Calculated properties

Within DFT-PBEsol, WMo$_{2}$N$_{3}$ in P$\bar{6}$m2, No. 187 is found to have a density of states N(E) averaged over approximately E$_{F}$ ± 0.2 eV of 0.532 states/eV per atom.